First-principles data

r²SCAN run on (100) HfNi2Si2 surface (space group I4/mmm), 7.4 Å slab finished: mean distance to the nearest neighbour = 2.336 Å, distance between the film's outermost nuclei = 6.017 Å, shortest distance between two atoms = 2.211 Å
r2SCAN-L run on LaFeCN (space group P4/nmm), cobalt-for-iron substitution (Co_{Fe}), 1 out of 8 (remark: doubtful: it includes the strain energy of another functional's geometry) finished: substitution energy = -0.37 eV